{"compound": "O1 Se3 Te1", "space_group": "P1, no. 1", "method": "r2SCAN+rVV10 shifted to the HSE06 gap", "long-wavelength refractive index": 2.98, "optical dielectric constant": 8.89, "n at 589 nm": 3.93, "birefringence in the long-wavelength limit": 0.589, "birefringence value (Δn) at λ = 589 nm": 1.808, "direct optical absorption onset E_onset at 1 μm⁻¹ [eV]": 2.11}